KSn4P3O12 [R3c], +2.4% biaxial strain in the (0001) plane, other dimensions held by SevenNet-l3i5 (machine-learned potential) (remark: doubtful: this method may have relaxed the cell to another structure than the given one) → strain-induced change in total energy 1.867 meV per atom, average in-plane stress (tensile positive) 0.592 GPa
SrHfO3 [Cmcm], -0.5% uniaxial strain along [100] by MACE-MPA-0 (machine-learned potential) → strain-induced change in total energy 0.280 meV per atom, uniaxial stress (tension positive) -1.296 GPa